Computed values

free-standing (100) slab of monoclinic (P21/c) ZrO$_{2}$ with 6 cation layers, NH-for-O exchange at a coverage of 1 per 28 Å² on each surface; LDA on r2SCAN+rVV10 geometries (remark: not checked against measurements); surface energy (mean of both faces, relative to the crystal and free NH3 and H2O at 0 K): 2.39 J/m2; excess energy over the bulk monoclinic (P21/c) polymorph and free NH$_{3}$ and H$_{2}$O molecules at 0 K: 688.9 meV per cation; ΔE per O → NH substitution vs. the bare slab (NH$_{3}$ in, H$_{2}$O out, negative if favorable): 0.991 eV
a free-standing (111) film of 3 cation layers cut from polar orthorhombic (Pca21) HfO2, polar axis c, with 1 × (F⁻ added on the positive face and O replaced by F on the negative face) per 45 Å² cell; r2SCAN+rVV10 (remark: not checked against measurements); surface energy (mean of both faces, relative to the crystal and free HF and H2O at 0 K): 1.12 J/m2; excess energy over the bulk monoclinic (P21/c) polymorph and free HF and H$_{2}$O molecules at 0 K: 568.8 meV per cation; energy of the uncleaved crystal above the bulk monoclinic phase (space group P21/c): 44.8 meV per cation; total-energy change from the pristine slab per charge pair introduced at the surfaces, with HF as reactant and H$_{2}$O as product (negative = exothermic): -3.128 eV; vacuum-level shift on going from the negatively to the positively polarised face: 0.54 eV; ionisation potential shift relative to the clean slab (measured from the bulk valence band maximum, averaged over the two faces): 0.22 eV